DFT results

rhombohedral PbSnSSe (R3m, rhombohedral), (11-20)-oriented surface, film 8.5 angstroms in thickness by HSE => calculated bandgap energy 1.5 eV
tetragonal KFe₂As₂ (I4/mmm, tetragonal), neutral K vacancy, 25-atom supercell by DFT-LDA => mean radial displacement of the defect's first coordination shell (positive outward) -0.022 angstrom, maximum change in position of a host atom 0.093 angstrom
VWN2 (Imm2) by PET-OMAD-S (machine-learned potential) => bulk modulus B_0 346 GPa
trigonal NbMo₂ (P-3m1, trigonal) by r²SCAN => near-Fermi-level density of states (DOS, window half-width ≈ 0.4 eV) 0.537 states/eV per atom
monoclinic Cs₂Ag₄Cl₄IBr (Pm, monoclinic) by GGA-PBEsol => mean atomic volume 31 Å³ per atom
cubic MoSi (P2₁3, cubic), Bi substitutional on Si, with 25% bismuth by optB88-vdW => near-Fermi-level density of states (DOS, window half-width ≈ 0.4 eV) 0.624 states/eV per atom
monoclinic H₂MnO₂ (C2/m, monoclinic), neutral H vacancy, 30-atom supercell by HSEsol => calculated HOMO-LUMO energy gap ΔE_HL 1.928 eV, total magnetic moment per cell 1 Bohr magnetons, largest atomic spin magnetic moment 4.589 Bohr magnetons
GeSiO4 (P21) by HSE06@PBE => calculated bandgap energy 5.9 eV
monoclinic NiWO₄, (001)-oriented surface, film 9.8 angstroms in thickness by HSE => largest atomic spin magnetic moment 1.721 Bohr magnetons
hexagonal NiCu (P-6m2, hexagonal), (11-20)-oriented surface, film 6.2 angstroms in thickness by optB88-vdW => vacuum work function 4.4 eV
rhombohedral ordered Ge₁.₅Si₁.₅N₄ (R3, rhombohedral), neutral N vacancy (next to 3 Si), 28-atom supercell by SCAN => total magnetic moment per cell 1 Bohr magnetons, largest atomic spin magnetic moment 0.106 Bohr magnetons
hexagonal Zr₂NiAs₂ (P6₃/mmc, hexagonal) by MS2 => near-Fermi-level density of states (DOS, window half-width ≈ 0.4 eV) 0.232 states/eV per atom
orthorhombic CdZnSiO₄ (Imma, orthorhombic) by MACE-MPA-0 (machine-learned potential) => G_Hill 49.41 GPa, Hill-averaged Young's modulus 134.3 GPa, highest Γ-point phonon frequency of the simulation cell 771.5 1/cm, VRH Poisson's ratio 0.359, aggregate compressional wave velocity V_P 6.260 km s⁻¹, aggregate shear-wave velocity V_S 2.935 km s⁻¹
rhombohedral TiSn₃S₈ (R-3m, rhombohedral) by HSE => calculated largest energy gap near the Fermi level 1.398 eV, calculated HOMO-LUMO energy gap ΔE_HL 1.398 eV
RuPdGeSi (P21), (100) surface, 14.4 Å film by r²SCAN => vacuum work function 4.4 eV
In2Al2SSe3 (P3m1) by PBE+D3(BJ) => mean atomic volume 26 Å³ per atom